Calculated properties

With DFT (r2SCAN), we obtain for HfTaW2Si2 (110) (Fmm2, orthorhombic) (6.5 Å film) a mean distance to the nearest neighbour of 2.577 Å, a distance between the film's outermost nuclei of 4.769 Å and a shortest distance between two atoms of 2.508 Å.
Calculations on Zr4NiCu (101) (P4/mcc, tetragonal) (8.0 Å film) with DFT (r2SCAN) yield a mean distance to the nearest neighbour of 2.636 Å, a distance between the film's outermost nuclei of 6.620 Å and a shortest distance between two atoms of 2.504 Å.
Calculations on CaMnRuGe2 (100) (I-4m2, tetragonal) (4.0 Å film) with DFT (PBEsol) yield a mean distance to the nearest neighbour of 2.564 Å, a distance between the film's outermost nuclei of 3.212 Å and a shortest distance between two atoms of 2.410 Å.
With hybrid DFT (HSE06), we obtain for HfSiC2 (010) (Pmc21, orthorhombic) (6.2 Å film) a mean distance to the nearest neighbour of 1.949 Å, a distance between the film's outermost nuclei of 3.990 Å and a shortest distance between two atoms of 1.897 Å.
Calculations on Mg5AgSn4 (110) (P4/mmm, tetragonal) (4.7 Å film) with DFT (r2SCAN) yield a mean distance to the nearest neighbour of 2.938 Å, a distance between the film's outermost nuclei of 3.050 Å and a shortest distance between two atoms of 2.773 Å.
Calculations on Zr3Ti3Ge2Si (10-10) (P-62m, hexagonal) (12.1 Å film) with DFT (r2SCAN) yield a mean distance to the nearest neighbour of 2.656 Å, a distance between the film's outermost nuclei of 10.62 Å and a shortest distance between two atoms of 2.515 Å.
With DFT (r2SCAN), we obtain for TaWCN (11-20) (P-6m2, hexagonal) (4.4 Å film) a mean distance to the nearest neighbour of 2.086 Å, a distance between the film's outermost nuclei of 2.822 Å and a shortest distance between two atoms of 2.025 Å.
Calculations on In4S3Se3 (100) (C2, monoclinic) (9.8 Å film) with hybrid DFT (HSE06) yield a mean distance to the nearest neighbour of 2.528 Å, a distance between the film's outermost nuclei of 8.107 Å and a shortest distance between two atoms of 2.467 Å.
With DFT (r2SCAN), we obtain for Sc2Co2Si (100) (Immm, orthorhombic) (5.6 Å film) a mean distance to the nearest neighbour of 2.383 Å, a distance between the film's outermost nuclei of 3.767 Å and a shortest distance between two atoms of 2.238 Å.
With DFT (r2SCAN), we obtain for the (001) surface of Ti2NbGe6 (C222) (13.5 Å film) a mean distance to the nearest neighbour of 2.628 Å, a distance between the film's outermost nuclei of 11.52 Å and a shortest distance between two atoms of 2.591 Å.
Calculations on the (11-20) surface of BaIrRhCu (R3m) (8.7 Å film) with DFT (PBEsol) yield a mean distance to the nearest neighbour of 2.590 Å, a distance between the film's outermost nuclei of 6.572 Å and a shortest distance between two atoms of 2.413 Å.
With DFT (r2SCAN), we obtain for the (10-10) surface of Ca2MgRh3 (P63/mmc) (4.7 Å film) a mean distance to the nearest neighbour of 2.662 Å, a distance between the film's outermost nuclei of 3.579 Å and a shortest distance between two atoms of 2.426 Å.